Simulation summary

(100)-oriented ZnTa2O6 surface (P42/mnm), terminated by 3 O over ZnTa2; DFT (r2SCAN); E_surf: 1.10 J m-2
(001)-oriented Pd2Si surface (P4/nmm), terminated by Pd over Si; DFT (r2SCAN); E_surf: 1.51 J m-2
(101)-oriented Ho3PON4 surface (I4/mcm), terminated by half a plane of ON2 over Ho, N, HoP, N, Ho, ON2 and Ho; DFT (r2SCAN); E_surf: 1.63 J m-2
SrZr(PO4)2 (P-1), (011) surface, ending in O over 2 O; DFT (r2SCAN); E_surf: 0.69 J m-2
(01-1)-oriented AgBSe2 surface (P-1), terminated by Se over Ag; r2SCAN+rVV10; E_surf: 0.29 J m-2
(20-3)-oriented Pb2CdO2Cl2 surface (C2/m), terminated by Cl over O; r2SCAN+rVV10; E_surf: 0.44 J m-2
(110)-oriented Ru2MnGe surface (Fm-3m), terminated by Ru2MnGe over Ru2MnGe; DFT (r2SCAN); E_surf: 2.13 J m-2
Ba4FeRuO8 (Cmmm), (010) surface, ending in Ba2O2 over FeRuO4; r2SCAN+U; E_surf: 0.46 J m-2
Y2Ti2Ge2N (I4/mmm), (001) surface, ending in Y over Ge; DFT (r2SCAN); E_surf: 0.86 J m-2
(10-12)-oriented Mg2CdO3 surface (P-3m1), terminated by Mg2CdO3 over Mg2CdO3; DFT (r2SCAN); E_surf: 0.89 J m-2
(110)-oriented RbNdW2O8 surface (C2/c), terminated by O over 2 O; DFT (r2SCAN); E_surf: 0.70 J m-2
(100)-oriented AgAlGeO4 surface (I-4), terminated by half a plane of O over O; DFT (r2SCAN); E_surf: 1.22 J m-2
(01-12)-oriented TlBe2(BO3)F2 surface (R32), terminated by F over Be; DFT (r2SCAN); E_surf: 0.64 J m-2
(001)-oriented Mg2C3 surface (C2/m), terminated by Mg over C; DFT (r2SCAN); E_surf: 1.15 J m-2
(011)-oriented CaNi5Si2 surface (Immm), terminated by half a plane of Ca over Ni; DFT (r2SCAN); E_surf: 1.78 J m-2
steedeite (NaMn2H2Si3BO11), (001) surface plane, terminated by H (out of NaH) over O, B, O, HO, O, O, Na (out of NaH), Si, Si and O; r2SCAN+U; E_surf: 0.48 J m-2
(100)-oriented MgPd5As surface (P4/mmm), terminated by half a plane of MgPd2 over Pd3As; DFT (r2SCAN); E_surf: 1.54 J m-2
(31-1)-oriented BaC2 surface (C2/c), terminated by BaC2 over BaC2; DFT (r2SCAN); E_surf: 0.63 J m-2
cubic HfO2 (Fm-3m), (331) surface, ending in O over Hf; DFT (r2SCAN); E_surf: 1.29 J m-2
(11-20)-oriented BaAlSiH surface (P3m1), terminated by BaAlSiH over BaAlSiH; DFT (r2SCAN); E_surf: 0.87 J m-2
(101)-oriented L10 VRh surface, terminated by VRh over VRh; DFT (r2SCAN); E_surf: 2.51 J m-2
Fe3Ni2 (Immm), (011) surface, ending in half a plane of Fe over Fe and Ni; DFT (r2SCAN); E_surf: 2.61 J m-2
(0001)-oriented SrLaGa4 surface (P6/mmm), terminated by half a plane of Sr over 2 Ga; DFT (r2SCAN); E_surf: 1.06 J m-2
Al2(B3O7)(OH) (Pnma), (011) surface, ending in Al over H; DFT (r2SCAN); E_surf: 1.07 J m-2